First-principles data

C (space group Fd-3m), W on C's site, charge 0, spin 1, about Td symmetry, nucleus: C with 4 C at 1.52 to 1.54 Å, 5.07 Å from the atom with the most spin, mean of 12 alike by DD-PBE0 on HSE06 geometries => isotropic ¹³C hyperfine coupling constant 1.10 MHz, dipolar ¹³C hyperfine coupling constant T (A∥ = a$_{iso}$ + 2T) 0.14 MHz, spin-up minus spin-down electron count in the atom's Voronoi cell 0.001 electrons
4H-SiC (space group P6$_3$mc), chlorine-on-carbon substitution next to a vanadium-on-silicon substitution, 4H polytype, charge +2, spin 1, on the quasi-cubic site of C and the quasi-cubic site of Si, about C3v symmetry, nucleus: C with 4 Si at 1.87 to 1.89 Å, 4.02 Å from the atom with the most spin, mean of 6 alike by PBEsol on HSE06 geometries => isotropic ¹³C hyperfine coupling constant 4.52 MHz, dipolar ¹³C hyperfine coupling constant T (A∥ = a$_{iso}$ + 2T) 0.58 MHz, spin-up minus spin-down electron count in the atom's Voronoi cell 0.009 electrons